Simulation summary

ωB97X-D3(BJ) gives gaseous TaCl4(OPh)⁻ (doublet, anion of: tetrachloro(phenoxo)tantalum) a θ$_{max}$(Cl–Ta–O) of 122 degrees.
ωB97X-D3(BJ) gives gaseous TaCl4(OiPr) (name: tetrachloro(isopropoxo)tantalum) a θ$_{max}$(Cl–Ta–O) of 116 degrees.
ωB97X-D3(BJ) predicts that gaseous TaCl4(OMe)⁺ (doublet, cation of: tetrachloro(methoxo)tantalum) has a θ$_{max}$(Cl–Ta–O) of 106 degrees.